First-principles data

InAlPSb (Pmm2), -3% biaxial strain in (001), no Poisson relaxation by PBEsol+D3(BJ) => energy relative to the unstrained structure 22.92 meV/atom, mean biaxial stress (tension positive) -4.949 GPa
TeSe$_2$ (C2), -2.25% biaxial strain in (010), no Poisson relaxation by rev-vdW-DF2 => energy relative to the unstrained structure 7.796 meV/atom, mean biaxial stress (tension positive) -2.110 GPa
Cu$_2$TeBr$_6$ (R$\bar{3}$), uniaxial ε_[1$\bar{1}$00] = +2.4%, ε$_⊥$ = 0 by r2SCAN+D3(BJ) => energy relative to the unstrained structure 1.852 meV/atom, uniaxial stress (tension positive) 0.842 GPa
Cu$_2$InAlS$_4$ (I$\bar{4}$2m), -1.5% strain applied along the [001] axis by DFT-r2SCAN => energy relative to the unstrained structure 0.770 meV/atom, uniaxial stress (tension positive) -0.824 GPa
HfSnS4 (P3m1), +1.5% biaxial strain in the (0001) plane by r2SCAN+D3(BJ) => energy relative to the unstrained structure 5.109 meV/atom, mean biaxial stress (tension positive) 2.432 GPa
antiperovskite Ca$_3$SnO, biaxially strained by +1.5% in the (111) plane by CHGNet 0.3.0 (machine-learned potential) => energy relative to the unstrained structure 2.722 meV/atom, mean biaxial stress (tension positive) 1.276 GPa
HfSeH2 (R3m), -2.25% biaxial strain in the (0001) plane, other dimensions held by rev-vdW-DF2 => energy relative to the unstrained structure 12.80 meV/atom, mean biaxial stress (tension positive) -8.176 GPa
anatase-type zirconia, biaxially strained by +2.4% in the (110) plane by PET-OMat-S (machine-learned potential) => energy relative to the unstrained structure 8.821 meV/atom, mean biaxial stress (tension positive) 4.014 GPa
chalcopyrite magnesium silicon nitride (I$\bar{4}$2d), +4.5% strain applied along the [110] axis by PET-OMat-S (machine-learned potential) => energy relative to the unstrained structure 12.60 meV/atom, uniaxial stress (tension positive) 8.048 GPa
Ga4As2BiP (I-4), -0.8% biaxial strain in the (110) plane by AM05 => energy relative to the unstrained structure 1.262 meV/atom, mean biaxial stress (tension positive) -1.043 GPa
c-boron nitride, +1.2% strain applied along the [111] axis by SCAN => energy relative to the unstrained structure 2.519 meV/atom, uniaxial stress (tension positive) 11.65 GPa
SrHfV$_2$O$_8$ (C2/m), -0.75% strain applied along the [001] axis by DFT-r2SCAN => energy relative to the unstrained structure 0.240 meV/atom, uniaxial stress (tension positive) -0.657 GPa
Cu$_2$ZnSnS$_3$Se (P1), -1% strain applied along the [010] axis by DFT-PBEsol => energy relative to the unstrained structure 0.312 meV/atom, uniaxial stress (tension positive) -0.491 GPa
InAlPAs (R3m), +1% biaxial strain in the (0001) plane, other dimensions held by DFT-PBEsol => energy relative to the unstrained structure 2.454 meV/atom, mean biaxial stress (tension positive) 1.625 GPa
ordered AlP$_{0.25}$As$_{0.75}$ (Pmm2), -1.5% strain applied along the [001] axis by DFT-r2SCAN => energy relative to the unstrained structure 1.296 meV/atom, uniaxial stress (tension positive) -1.219 GPa
Al$_3$P$_2$As (I$\bar{4}$m2), biaxially strained by +2% in the (001) plane by DFT-r2SCAN => energy relative to the unstrained structure 6.788 meV/atom, mean biaxial stress (tension positive) 2.511 GPa
GaAl3As4 (P-43m), +3% biaxial strain in the (001) plane by DFT-PBEsol => energy relative to the unstrained structure 13.00 meV/atom, mean biaxial stress (tension positive) 2.945 GPa
Cs$_2$KNaOI$_2$ (Immm), +2.4% biaxial strain in (001), no Poisson relaxation by PET-OMat-S (machine-learned potential) => energy relative to the unstrained structure 4.801 meV/atom, mean biaxial stress (tension positive) 0.756 GPa
Mg$_2$CdZn$_2$Se$_5$ (R3m), biaxially strained by +0.5% in the (0001) plane by PBEsol+D3(BJ) => energy relative to the unstrained structure 0.351 meV/atom, mean biaxial stress (tension positive) 0.452 GPa
TiSi4C5 (I-4), +2.4% biaxial strain in the (001) plane by DFT-PBEsol => energy relative to the unstrained structure 11.83 meV/atom, mean biaxial stress (tension positive) 7.099 GPa
C40 chromium disilicide (P6$_2$22), biaxially strained by -3% in the (0001) plane by DFT-r2SCAN => energy relative to the unstrained structure 33.75 meV/atom, mean biaxial stress (tension positive) -16.63 GPa
InAl$_4$P$_4$As (R3m), +2% strain applied along the [1$\bar{1}$00] axis by DFT-PBEsol => energy relative to the unstrained structure 2.990 meV/atom, uniaxial stress (tension positive) 2.207 GPa
Nb$_3$Te$_2$ (I4/mmm), +2% biaxial strain in (001), no Poisson relaxation by r2SCAN+D3(BJ) (remark: doubtful) => energy relative to the unstrained structure 15.33 meV/atom
InGaS$_2$Se (Cmc2$_1$), -0.75% strain applied along the [010] axis by r2SCAN+D3(BJ) => energy relative to the unstrained structure 0.145 meV/atom, uniaxial stress (tension positive) -0.264 GPa
zinc-blende CdTe (F-43m), +2% biaxial strain in the (111) plane by Stillinger-Weber (force field) => energy relative to the unstrained structure 6.681 meV/atom, mean biaxial stress (tension positive) 1.543 GPa
AgBiOSe (P4/nmm), biaxially strained by -1.5% in the (110) plane by DFT (LDA) => energy relative to the unstrained structure 4.336 meV/atom, mean biaxial stress (tension positive) -2.584 GPa
RbTlIn$_2$Cl$_4$ (P2/m), biaxially strained by +1.2% in the (010) plane by DFT-PBEsol => energy relative to the unstrained structure 0.806 meV/atom, mean biaxial stress (tension positive) 0.331 GPa
cubic indium nitride, biaxially strained by -3% in the (110) plane by vdW-DF3-opt1 => energy relative to the unstrained structure 21.23 meV/atom, mean biaxial stress (tension positive) -7.047 GPa
ordered Hg$_{0.5}$Zn$_{0.5}$S (Pna2$_1$), biaxially strained by -1% in the (001) plane by PET-MAD-S 1.6 (machine-learned potential) => energy relative to the unstrained structure 1.569 meV/atom, mean biaxial stress (tension positive) -1.131 GPa
Sr$_2$GeO$_4$ (strontium orthogermanate) (I4/mmm), +1.5% biaxial strain in (001), no Poisson relaxation by rigid-ion Morse (force field) => energy relative to the unstrained structure 4.972 meV/atom, mean biaxial stress (tension positive) 3.847 GPa
β-molybdenum monoboride (Cmcm), biaxially strained by +2.4% in the (100) plane by MACE-MPA-0 (machine-learned potential) => energy relative to the unstrained structure 21.30 meV/atom, mean biaxial stress (tension positive) 13.50 GPa
ordered ZnTe$_{0.5}$Se$_{0.5}$ (Cm), +2.4% biaxial strain in (001), no Poisson relaxation by DFT-r2SCAN => energy relative to the unstrained structure 6.083 meV/atom, mean biaxial stress (tension positive) 1.347 GPa